Calculated properties

## F on O's site in amorphous InGaZnO4
DFT (r2SCAN) results
remark: a learned potential made the glass; not checked against measurements; some sites trap no further electrons; some of its traps are shallow in r2SCAN, and may ionise in a larger cell
spread (1σ) of the +1/-1 defect transition level over sites: 0.37 eV

## oxygen vacancy in amorphous indium–zinc oxide (In:Zn atomic ratio 1:2)
HISS results
remark: a learned potential made the glass; not checked against measurements; leaves out sites that trap nothing; some of its traps are shallow in r2SCAN, and may ionise in a larger cell
spread (1σ) of the +2/0 defect transition level over sites: 0.40 eV
standard deviation of the (+2/0) charge transition level over sites, after any downhill hop in each charge state: 0.32 eV
std. dev. over sites of the (+2/0) charge-state transition level, both charges at a fixed site: 0.47 eV